Computed values

Crystal; Theory; Remark; Dielectric layer mass density [g/cc]; ion-clamped dielectric constant of the insulator
amorphous La0.5Tb0.5O1.09N0.27/Si interface; DFT (r2SCAN); "a learned potential made the glass; this method failed its lab check"; 6.780; 4.569
amorphous Ga0.9Si0.1O1.55 on monolayer MoS2; DFT (r2SCAN); "a learned potential made the glass; this method failed its lab check"; 4.501; 3.117
amorphous Zr0.6Sn0.4O2/GaN interface; DFT (r2SCAN); a learned potential made the glass; 5.477; 4.143
amorphous Lu0.7Ba0.3O1.35/4H-SiC interface; DFT (r2SCAN); a learned potential made the glass; 7.710; 3.572